DFT results

wurtzite AlN (P63mc), B on Al's site next to Ca on Al's site, charge +1, spin 1, about C1 symmetry, nucleus: Al with 4 N at 1.86 to 1.91 Å, 4.52 Å from the atom with the most spin by DD-PBE0 on HSE06 geometries (remark: the isotropic part lacks core polarization) → isotropic hyperfine parameter a for ²⁷Al -13.9 MHz, ²⁷Al anisotropic hyperfine constant b (A∥ = a + 2b) 0.50 MHz
alpha-aluminum(III) oxide (R-3c), silicon-carbon pair (Si(Al)–C(Al)), charge +1, spin 1/2, about C3 symmetry, nucleus: Al with 6 O at 1.82 to 2.17 Å, 3.0 Å from the atom with the most spin, mean of 3 alike by r2SCAN on HSE06 geometries (remark: the isotropic part lacks core polarization) → isotropic hyperfine parameter a for ²⁷Al 6.08 MHz, ²⁷Al anisotropic hyperfine constant b (A∥ = a + 2b) 1.17 MHz